Computed values

[rVV10] B2 FeCo, -0.8% [001] uniaxial strain: density of states within about 0.2 eV of the Fermi level = 0.820 states/eV per atom, mean Fermi velocity = 3.665 10⁵ m/s, spin polarisation near the Fermi level = -61.10 %, largest spin moment on one atom = 2.780 μB, magnetocrystalline anisotropy (positive for an easy axis) = -0.013 meV/atom, magnetocrystalline anisotropy per volume (positive for an easy axis) = -0.176 MJ/m³; vs measured: unstrained Fe0.5Co0.5 (B2, Pm-3m): ordered moment 3 μB (for Fe, ordered alloy, approximate value, polarised neutron diffraction); unstrained Fe0.5Co0.5 (alloy): magnetic anisotropy constant -0.0068 MJ/m³ (293 K, K1)
[MS1] Sn2AuNiPd4 (Pmmm): density of states within about 0.2 eV of the Fermi level = 0.452 states/eV per atom
[r2SCAN+rVV10] ordered Sn0.375Ge0.25Si0.375 (P3m1), under 1 GPa: density of states within about 0.2 eV of the Fermi level = 0.150 states/eV per atom
[PET-OMat-S (machine-learned potential)] LaIrSiP (P4/nmm) (remark: without LO-TO splitting): top optical phonon = 516 cm-1
[DFT-PBEsol] Al5SiS4 (I4/m): density = 2.876 g/cm³, mean distance to the nearest neighbour = 2.507 Å, lattice constant a = 8.127 Å, lattice constant c = 5.091 Å, mean distance from the Al site to its 6 nearest neighbours = 2.563 Å
[r2SCAN+rVV10+SOC] RhCo4RuMoTa (Amm2), +3% [100] uniaxial strain: density of states within about 0.2 eV of the Fermi level = 0.734 states/eV per atom
[DFT (LDA)] Co3Ir (Imm2): density of states within about 0.2 eV of the Fermi level = 1.388 states/eV per atom, mean Fermi velocity = 2.447 10⁵ m/s, spin polarisation near the Fermi level = 11.78 %, largest spin moment on one atom = 1.315 μB, magnetocrystalline anisotropy (positive for an easy axis) = -1.398 meV/atom, magnetocrystalline anisotropy per volume (positive for an easy axis) = -20.26 MJ/m³
[DFT-PBEsol] chalcopyrite CuAlS2 (I-42d), -1% biaxial strain in the (001) plane: mean electron mass = 0.21 m_e; vs measured: unstrained CuAlS2 (I-42d): electron mass 0.12 m_e (single crystal, exciton reflectivity analysis)
[HISS] Ni2Pt3CoSi3 (Imm2), under uniaxial strain of +1.5% in the [001] direction, other dimensions fixed: density of states within about 0.2 eV of the Fermi level = 0.368 states/eV per atom
[PET-OMat-S (machine-learned potential)] AlIn5As4Sb2 (Pmm2): elastic Debye temperature = 229.6 K
[TM] Mo2W6V3 (C2/m): density of states within about 0.4 eV of the Fermi level = 0.516 states/eV per atom
[DFT-r2SCAN] Hf3LiO6 (Cm), with the lattice vectors of LiTi3O6: density of states within about 0.2 eV of the Fermi level = 0.189 states/eV per atom
[rVV10] Cr2TiS6 (C2/m): lattice constant a = 12.44 Å, lattice constant b = 3.397 Å, lattice constant c = 8.065 Å, density = 3.483 g/cm³, mean distance to the nearest neighbour = 2.373 Å, β of the conventional cell = 105.7 °
[DFT-r2SCAN] Si5C3 (P-4m2), under 6 GPa (remark: doubtful): density of states within about 0.2 eV of the Fermi level = 0.231 states/eV per atom
[SevenNet-0 (machine-learned potential)] Sn3Ag2Au (P63/mmc): energy of formation = -0.08 eV/atom
[DFT-PBEsol] Sn2Pb2SSe3 (P4mm): volume = 26.7 Å³/atom
[rSCAN] PtTiSnSe6 (P-31m) (remark: doubtful: it includes the strain energy of another functional's geometry): energy of formation = -0.70 eV/atom
[DFT-HSE06] Cd2Zn2S2SeTe (Ama2): calculated band gap = 1.13 eV
[DFT-r2SCAN] FeSrN2 (Cmce), +1.5% isotropic strain within the (100) plane: density of states within about 0.4 eV of the Fermi level = 0.601 states/eV per atom, energy relative to the unstrained cell = 3.841 meV/atom, mean in-plane stress, positive in tension = 3.067 GPa
[DFT-PBEsol] LaY3Zn3Ga (R3m), R3m order with 50% unlike pairs: volume = 22.7 Å³/atom
[DFT-r2SCAN] Ni3RuTiSi3 (Amm2): density of states within about 0.2 eV of the Fermi level = 0.479 states/eV per atom
[DFT-PBEsol] AlSc3Zn2O8 (R-3m), with the lattice vectors of Zn2Ga3AlO8: hole mass (harmonic mean over directions) = 0.915 m_e
[DFT-r2SCAN] NiCuCl3I (P1) (remark: not the ground state): net moment = 0.50 μB/atom
[SevenNet-l3i5 (machine-learned potential)] W3ReO12 (I4mm) (remark: doubtful): lowest optical phonon at the zone centre (negative if imaginary) = 26.21 cm⁻¹